Calculations on the (001) scheelite lutetium orthophosphate surface (8.2 Å film) with r²SCAN yield a surface energy σ of 0.9 J m-2.
Calculations on the (100) AlInSe2 surface in C2/c (12.0 Å film) with PBEsol yield a surface energy σ of 0.1 J m-2.
Calculations on the (100) AsBaBiCu surface in P4/nmm (10.9 Å film) with LDA (remark: doubtful: it includes the strain energy of another functional's geometry) yield a surface energy σ of 0.7 J m-2.
With r²SCAN, we obtain for the (100) surface of CoNi2Si6 in C2/m (3.8 Å film) a surface energy σ of 1.6 J m-2.
Calculations on a (001) slab of lithia (Li2O) in P42/mnm (13.8 Å film) with r2SCAN+D4 (remark: doubtful: it includes the strain energy of another functional's geometry) yield a surface energy σ of 1.4 J m-2.
Calculations on the (010) HfO8SiSn2 surface in Immm (9.8 Å film) with MACE-MPA-0+D3(BJ) (machine-learned potential) yield a surface energy σ of 1.2 J m-2.
Calculations on the (010) surface of K2BC3N3 in Fdd2 (10.0 Å film) with SevenNet-0 (machine-learned potential) yield a surface energy σ of 0.1 J m-2.
With HSE06, we obtain for the (001) BiScZr2 surface in Cmcm (8.5 Å film) (remark: doubtful: it includes the strain energy of another functional's geometry) a surface energy σ of 1.4 J m-2.
With mBEEF, we obtain for the (100) CuGaO4Sn2 surface in C2/m (16.9 Å film) (remark: doubtful: it includes the strain energy of another functional's geometry) a surface energy σ of 0.1 J m-2.
With MS-B86bl, we obtain for the (10-10) Ge2Nb3SiTi3 surface in P-62m (5.9 Å film) (remark: doubtful: it includes the strain energy of another functional's geometry) a surface energy σ of 2.4 J m-2.
With PBEsol, we obtain for the (001) surface of Ti3TaMo8 in Immm (9.5 Å film) a surface energy σ of 3.9 J m-2.
Calculations on the (10-10) surface of Ti2TaC2N in P-3m1 (5.3 Å film) with N12 (remark: doubtful: it includes the strain energy of another functional's geometry) yield a surface energy σ of 3.6 J m-2.
Calculations on the (110) MnP-type PdSn surface (8.3 Å film) with PBEsol yield a surface energy σ of 1.3 J m-2.
Calculations on the (100) surface of SnS in I4/m (5.5 Å film) with WC (remark: doubtful: it includes the strain energy of another functional's geometry) yield a surface energy σ of 0.1 J m-2.
Calculations on the (11-20) CrInO2 surface in R-3m (7.5 Å film) with HSE06 (remark: doubtful: it includes the strain energy of another functional's geometry) yield a surface energy σ of 1.7 J m-2.
With HISS+SOC, we obtain for the (100) HKPd surface in Cmcm (10.9 Å film) (remark: doubtful: it includes the strain energy of another functional's geometry) a surface energy σ of 0.3 J m-2.
Calculations on the (110) surface of Sr2MgSn in Fm-3m (17.0 Å film) with PET-MAD-S 1.6 (machine-learned potential) yield a surface energy σ of 0.5 J m-2.
With r²SCAN, we obtain for the (001) MnPd6V2 surface in C2/m (7.7 Å film) a surface energy σ of 1.7 J m-2.
Calculations on the (10-10) Ni3Zn2Zr surface in P-3m1 (10.8 Å film) with MACE-MPA-0 (machine-learned potential) yield a surface energy σ of 1.6 J m-2.
With EAM (force field), we obtain for the (100) Mo4Ta5 surface in I4/mmm (14.5 Å film) a surface energy σ of 2.4 J m-2.
With PET-OMAD-S (machine-learned potential), we obtain for the (110) Ca3Mg4Sc surface in P4/mmm (8.0 Å film) a surface energy σ of 0.6 J m-2.
Calculations on the (010) Au2Se4SnSr surface in I222 (19.7 Å film) with r²SCAN yield a surface energy σ of 0.3 J m-2.
Calculations on the (001) Al5Ni2 surface in C2/c (13.2 Å film) with PBEsol yield a surface energy σ of 1.8 J m-2.
With r²SCAN, we obtain for the (11-20) AlB2-type hafnium diboride surface in P6/mmm (9.4 Å film) a surface energy σ of 3.8 J m-2.
Calculations on the (101) Ga4ScTa2 surface in I4/mmm (12.6 Å film) with PBEsol yield a surface energy σ of 1.8 J m-2.
With r²SCAN, we obtain for the (001) Co5FeGa6 surface in Immm (12.0 Å film) a surface energy σ of 1.8 J m-2.
With r2SCAN+SOC, we obtain for the (010) AuPt2Zn6 surface in C2/m (7.6 Å film) (remark: doubtful: it includes the strain energy of another functional's geometry) a surface energy σ of 1.4 J m-2.
Calculations on the (110) AlPdZr2 surface in P4/mmm (6.4 Å film) with HSE12s (remark: doubtful: it includes the strain energy of another functional's geometry) yield a surface energy σ of 1.6 J m-2.
Calculations on the (101) Ir5ScTi4 surface in P4/mmm (8.7 Å film) with r²SCAN yield a surface energy σ of 2.5 J m-2.
With TM, we obtain for the (110) surface of Ba3Au2Ge4 in C2/m (8.3 Å film) (remark: doubtful: it includes the strain energy of another functional's geometry) a surface energy σ of 0.8 J m-2.
Calculations on the (311) surface of L12 NbRu3 in Pm-3m (5.8 Å film) with PBEsol yield a surface energy σ of 3.2 J m-2.
With PBEsol, we obtain for the (110) Ag2AlY3 surface in P4/mmm (7.5 Å film) a surface energy σ of 1.2 J m-2.